DFT results

amorphous InGaZnO4 (cooled at 3 K/ps), Zn atom (bonded to 4 O; to 5 O without the defect; 3.70 Å from the defect) at an O vacancy holding two H (charge 0; as two H on metals; the missing O was bonded to 2 In and 2 Zn; nearest metals In at 2.0 Å, Zn at 2.0 Å, Zn at 2.2 Å, In at 2.7 Å and Ga at 3.3 Å) | LAK on r²SCAN geometries (remark: such values missed their lab check; a learned potential made the glass) | electric quadrupole interaction constant C_Q(⁶⁷Zn) 30.3 MHz
amorphous indium-zinc oxide (1:5 In:Zn), Zn atom (bonded to 4 O; 3.71 Å from the defect) at an O vacancy (charge +2; the missing O was bonded to 2 In and 2 Zn; nearest metals In at 2.2 Å, Zn at 2.2 Å, In at 2.4 Å, Zn at 2.5 Å and Zn at 3.2 Å) | HSE06 on r²SCAN geometries (remark: such values missed their lab check; a learned potential made the glass; the structure isn't a minimum in HSE06) | electric quadrupole interaction constant C_Q(⁶⁷Zn) 24.2 MHz
amorphous indium-zinc oxide (2:1 In:Zn), Zn atom (bonded to 4 O at 1.93 to 2.01 Å), defect-free, quenched sample 5 | LAK on r²SCAN geometries (remark: such values missed their lab check; a learned potential made the glass; the sign means little, as η is near 1) | electric quadrupole interaction constant C_Q(⁶⁷Zn) -14.0 MHz
amorphous indium-zinc oxide (1:2 In:Zn), Zn atom (bonded to 4 O at 1.89 to 2.08 Å), defect-free, quenched sample 7 | r²SCAN with semicore states (remark: such values missed their lab check; a learned potential made the glass) | electric quadrupole interaction constant C_Q(⁶⁷Zn) -26.1 MHz
amorphous 1:1:4 indium-gallium-zinc oxide, Zn atom (bonded to 4 O; 2.11 Å from the defect) at an O vacancy (charge +2; the missing O was bonded to 1 In, 1 Ga and 2 Zn; nearest metals Zn at 2.1 Å, Zn at 2.3 Å, Ga at 2.3 Å, In at 2.6 Å and Ga at 2.9 Å) | LAK on r²SCAN geometries (remark: such values missed their lab check; a learned potential made the glass) | electric quadrupole interaction constant C_Q(⁶⁷Zn) 36.8 MHz
amorphous gallium-zinc oxide (1:2 Ga:Zn), Zn atom (bonded to 4 O; 3.60 Å from the defect) at an O vacancy with one H 2.4 Å away (charge -1; as H on metal; the missing O was bonded to 1 Ga and 3 Zn; the metals nearest to the vacant site are Zn at 1.6 Å, Ga at 1.8 Å, Zn at 2.0 Å, Zn at 2.5 Å and Zn at 3.5 Å) | r2SCAN meta-GGA (remark: such values missed their lab check; a learned potential made the glass; metals trap two of the electrons, and in HSE06 such forms are almost never as stable as charge +1) | electric quadrupole interaction constant C_Q(⁶⁷Zn) 46.6 MHz | EFG asymmetry parameter η 0.24
amorphous 1:3:6 indium-gallium-zinc oxide, Zn atom (bonded to 4 O; 3.62 Å from the defect) at an O vacancy (charge +2; the missing O was bonded to 1 Ga and 3 Zn; nearest metals Zn at 2.0 Å, Zn at 2.5 Å, Zn at 2.8 Å, Zn at 2.8 Å and Ga at 3.0 Å) | LAK on r²SCAN geometries (remark: such values missed their lab check; a learned potential made the glass; includes a lasting rearrangement of the glass) | electric quadrupole interaction constant C_Q(⁶⁷Zn) 16.0 MHz
amorphous gallium-zinc oxide (1:5 Ga:Zn), Zn atom (bonded to 4 O; 3.09 Å from the defect) at interstitial H (charge +1; as a hydroxyl; nearest metals Zn at 2.4 Å, Ga at 2.5 Å, Zn at 2.6 Å, Ga at 2.6 Å and Zn at 2.8 Å) | HSE06 on r²SCAN geometries (remark: such values missed their lab check; a learned potential made the glass) | electric quadrupole interaction constant C_Q(⁶⁷Zn) -12.3 MHz
amorphous indium-zinc oxide (1:3 In:Zn), Zn atom (bonded to 4 O; to 5 O without the defect; 1.95 Å from the defect) at an O vacancy (charge +2; the missing O was bonded to 4 Zn; nearest metals Zn at 1.8 Å, Zn at 1.9 Å, Zn at 2.0 Å, Zn at 2.1 Å and Zn at 3.0 Å) | LAK on r²SCAN geometries (remark: such values missed their lab check; a learned potential made the glass) | electric quadrupole interaction constant C_Q(⁶⁷Zn) -18.0 MHz
amorphous In-Ga-Zn oxide (In:Ga:Zn = 2:1:3), Zn atom (neighbours O at 1.93, 1.95, 2.08, 2.20 and 2.39 Å; nearest metal Zn at 2.95 Å; 2.58 Å from the defect) at interstitial H (charge +1; as a hydroxyl; nearest metals Zn at 2.6 Å, Ga at 2.8 Å, In at 2.8 Å, In at 2.8 Å and Ga at 2.9 Å) | r2SCAN meta-GGA (remark: such values missed their lab check; a learned potential made the glass; includes a lasting rearrangement of the glass; the sign means little, as η is near 1) | electric quadrupole interaction constant C_Q(⁶⁷Zn) -21.0 MHz | EFG asymmetry parameter η 0.92
amorphous 2:3:1 indium-gallium-zinc oxide, Zn atom (bonded to 4 O at 1.89 to 2.30 Å), defect-free, quenched sample 5 | LAK on r²SCAN geometries (remark: such values missed their lab check; a learned potential made the glass) | electric quadrupole interaction constant C_Q(⁶⁷Zn) 32.8 MHz
amorphous 3:2:1 indium-gallium-zinc oxide, Zn atom (bonded to 4 O; to 5 O without the defect; 3.80 Å from the defect) at an O vacancy holding one H (charge -1; as H on metal; the missing O was bonded to 1 In, 2 Ga and 1 Zn; nearest metals Ga at 1.8 Å, Ga at 2.2 Å, In at 2.5 Å, Ga at 3.0 Å and Zn at 3.2 Å) | r2SCAN meta-GGA (remark: such values missed their lab check; a learned potential made the glass; it may ionize in a larger cell; metals trap two of the electrons, and in HSE06 such forms are almost never as stable as charge +1; includes a lasting rearrangement of the glass; the sign means little, as η is near 1) | electric quadrupole interaction constant C_Q(⁶⁷Zn) 21.9 MHz | EFG asymmetry parameter η 0.93
amorphous 1:4:1 indium-gallium-zinc oxide, Zn atom (bonded to 5 O; 3.90 Å from the defect) at an O vacancy holding one H (charge +1; as H on metal; the missing O was bonded to 1 In, 2 Ga and 1 Zn; nearest metals Ga at 1.8 Å, Zn at 2.1 Å, Ga at 2.3 Å, In at 2.4 Å and Ga at 3.5 Å) | r2SCAN meta-GGA (remark: such values missed their lab check; a learned potential made the glass) | electric quadrupole interaction constant C_Q(⁶⁷Zn) 25.6 MHz | EFG asymmetry parameter η 0.40